Simulation summary

## ThAs2 (space group Pnma), (210) surface
RPBE results
adsorption energy of whole NH3 in RPBE: -0.75 eV

## La18OTe35 (space group Pm), (001) surface
RPBE results
adsorption energy of whole NH3 in RPBE: -0.76 eV

## Sc3SiS2(001) (space group Immm)
RPBE results
adsorption energy of whole NH3 in RPBE: -0.61 eV

## Y4GaTe3(10-1) (space group P2/c)
RPBE results
adsorption energy of whole NH3 in RPBE: -0.76 eV

## HfCu6Ga6(101) (space group Immm)
RPBE results
adsorption energy of whole NH3 in RPBE: -0.93 eV

## Fe3Al3Si2(10-1) (space group P-1)
RPBE results
adsorption energy of whole NH3 in RPBE: -0.83 eV